Calculations on Mo2LaO6 (space group P21, no. 4) with derived from displacements and Berry phases for the dielectric response (r²SCAN+U) yield a lowest polar vibration of 70 cm⁻¹.
Calculations on MnBrF (space group Pmmn) with r²SCAN yield a shear modulus of 9 GPa and a Young's modulus of 24 GPa.
With r²SCAN, we obtain for Sm2AlGe6 (space group C2/m) a phonon-limited resistivity at 300 K along the best direction of 31.06 μΩ cm.
Calculations on KSb2Se4 (space group P-1) with a photodiode's simulation (drift-diffusion, with HSE06's gap and AMSET on r²SCAN's bands) yield a bandwidth-efficiency product of 0.00 GHz and a quantum efficiency at 780 nm of 0.00 %.
With Meep, on r²SCAN, we obtain for Dy3Ga4 (space group Immm) a contrast of the mask's dense lines of 92.2 % and a mask's difference in best focus between two pitches of 9.9 nm.
With r²SCAN+rVV10, we obtain for NiP (space group Pbca) a mean ε2 of the transitions between bands from 800 to 2500 nm of 43.5, a mean absorption of a small sphere in water from 700 to 1350 nm of 4.8 μm² per μm³ and a mean absorption of a small sphere in water from 400 to 700 nm of 12.9 μm² per μm³.
Calculations on the CoFeMg (1 0 3) surface (space group Imma, no. 74) with r²SCAN yield a work function of 3.95 eV.
With r²SCAN, we obtain for the (0001) surface of MoOs3 (space group P63/mmc) a surface energy of 2.85 J/m².
With HSE06+D3, we obtain for GeSb2Te4 (space group R3m) a magnetic moment of 0.00 μB per atom.
Calculations on SrAuGa (space group Pnma) with r²SCAN yield a volume of 23.6 Å³ per atom.
Calculations on SrSc2O4 (space group Fd-3m) with r²SCAN yield a formation energy of -3.58 eV per atom.
Calculations on PdMn7N2 (space group P4/mmm, no. 123) with r²SCAN yield a density of 6.84 g/cm³, an energy above competing phases of 6 meV/atom, a cohesive energy of 4.05 eV/atom and a states at Fermi level of 0.39 per eV per atom.